rev-vdW-DF2 run on the reaction SiH2I2* → SiH2I* + I* on Si-terminated PtSi(011) (axes b < a < c) precovered with 6.3 I per nm², 1.58 nm² cell (remark: the barrier may be too high, as the path starts above the reactants' lowest state; the layer rearranges into a higher form than its reference, and a lower one may exist) finished: I–Si distance in the transition state, breaking bond = 2.59 Å, ν‡ (magnitude of the imaginary frequency, fixed slab) = 29 cm⁻¹, q_ads(TS), net Bader charge = 0.04 e, zero-point vibrational energy correction to the forward reaction barrier = -0.03 eV